compound & symmetry & theory & harmonic volumetric heat capacity at 298 K (r2SCAN+U) [MJ/(m³·K)] \\
\hline
FeNi₂LiO₄ & No. 139 & derived from harmonic phonons (r²SCAN+U, with PBEsol+U's Born charges) & 3.63 \\
K2NiF4-type MnSr₂O₄ & - & derived from harmonic phonons (r²SCAN+U, with PBE+U's Born charges) & 2.62 \\
Li2CuCoO4 & P2/m & derived from harmonic phonons (r²SCAN+U, with PBEsol+U's Born charges) & 3.69 \\
Li10Ni2Mn3O15 & C2/m & derived from harmonic phonons (r²SCAN+U, with PBEsol+U's Born charges) & 3.63 \\
LiMoO2 & R-3m & derived from harmonic phonons (r²SCAN+U, with PBEsol+U's Born charges) & 3.21 \\
MnBeF₄ & No. 121 & derived from harmonic phonons (r²SCAN+U, with PBE+U+D3's Born charges) & 3.04 \\
VLi₂O₃ & No. 15 & derived from harmonic phonons (r²SCAN+U, with PBEsol+U's Born charges) & 2.98 \\
CoAs2O6 & P-31m & derived from harmonic phonons (r²SCAN+U, with PBE+U's Born charges) & 2.84 \\
sodium manganese trifluoride & No. 62 & derived from harmonic phonons (r²SCAN+U, with PBEsol+U's Born charges) & 2.93 \\
LiNi2CrO4 & I4/mmm & derived from harmonic phonons (r²SCAN+U, with PBEsol+U's Born charges) & 3.59 \\
CoCaSi₂O₆ pyroxene & - & derived from harmonic phonons (r²SCAN+U, with PBEsol+U's Born charges) & 2.51 \\
lithium nickel oxide & No. 14 & derived from harmonic phonons (r²SCAN+U, with PBEsol+U's Born charges) & 3.69 \\
Li6AlCrO4F4 & P2/c & derived from harmonic phonons (r²SCAN+U, with PBEsol+U's Born charges) & 3.81 \\
calcium copper titanate & No. 204 & derived from harmonic phonons (r²SCAN+U, with PBEsol's Born charges) & 3.15 \\